Task: estimate the r²SCAN result for tetragonal RuTi₅ (P4/mmm, #123).
Answer: second-highest principal plasma energy divided by the highest 1, integrated solar absorptance A_sol of an optically flat surface 42 %, luminous transmittance in daylight (10 nm film) 19 %, −ε′/ε″ (633 nm) 0.00, optical reflectance for 633 nm light 51 % and reflectance contrast between polarisations at 633 nm 4 points

Q: What does r²SCAN give for hexagonal AgAsCa (P-62m, #189)?
A: The ρ is 5.79 g/cc, the energy relative to the most stable decomposition products is -43 meV per atom, the cohesive energy of the solid is 3.51 eV/atom and the DOS at the Fermi level is 0.00 per eV per atom.

Task: estimate the phonons alone in r2SCAN, at 300 K result for tetragonal H₂Na₂Pd (I4/mmm, #139).
Answer: electron mean free path λ at 300 K (r2SCAN, with any SOC correction) 28.6 nm and resistivity due to phonon scattering at 300 K, calculated with the r2SCAN functional and any correction for spin-orbit interaction 36.32 μΩ·cm

Q: What does HSE06, with r2SCAN's spin-orbit correction give for triclinic GeNa₂S₃ (P-1, #2)?
A: The theoretical photodiode band gap is 3.39 eV.

Q: What does r2SCAN, harmonic give for orthorhombic Ag₂GeO₃ (silver metagermanate) (Cmc2₁, #36)?
A: The lowest zone-centre optical mode frequency calculated with r2SCAN (negative if imaginary) is -29 cm-1, the highest zone-centre mode frequency from r²SCAN, neglecting LO–TO splitting is 805 cm-1, the r2SCAN minimum phonon frequency ω_min over cell-doubling modes (< 0 if imaginary) is -38 cm-1, the largest imaginary phonon frequency (r2SCAN, given as negative, 0 if none) is -38 cm-1 and the highest phonon frequency calculated with r2SCAN is 826 cm-1.

Task: estimate the r²SCAN result for monoclinic ordered GdI₀.₅Cl₂.₅ (Pm, #6).
Answer: G 11 GPa and E 26 GPa

Task: estimate the r²SCAN result for orthorhombic As₃Ba₃NbO (Pnma, #62).
Answer: lattice thermal conductivity along the a axis at 300 K from the Boltzmann transport equation with r2SCAN 2.49 W/m-K, b-axis κl at T = 300 K obtained by solving the BTE with the r²SCAN functional 1.94 W/m-K, κph ∥ c (300 K, BTE, r2SCAN) 1.31 W/m-K, Λ at κ_cum/κL = 0.5 (r2SCAN phonon BTE, 300 K) 22.7 nm, Tr(κL)/3 of the isotopically pure material at 300 K (BTE, r2SCAN functional) 1.92 W/m-K and relative weight of four-phonon processes in the scattering of heat-conducting phonons at 300 K (r2SCAN Boltzmann transport) 6.3 %

Task: estimate the r2SCAN+rVV10 result for orthorhombic Nb₂O₄Sr (Pbcm, #57).
Answer: formation energy per atom -2.94 eV/atom

Q: What does HSE06 give for trigonal Ca₂O₃Sr (P-3m1, #164) (temperature: 300)?
A: The HSE06 lattice thermal conductivity κ_lat in the c direction at 300 K from the phonon Boltzmann equation is 7.78 W/m-K.

Q: What does r²SCAN give for tetragonal Cu₄KSe₃ (P4/mmm, #123)?
A: The phonon-limited resistivity at 300 K along the most conductive direction (r2SCAN) is 60.45 μΩ·cm.

Task: estimate the r²SCAN result for the (010) surface of orthorhombic La₂O₅Sr₂ (Cmce, #64).
Answer: γ_surf 0.94 J/m2

Q: What does r2SCAN+U give for CuMgO2 (Cmme)?
A: The average volume per atom is 9.4 Å³ per atom.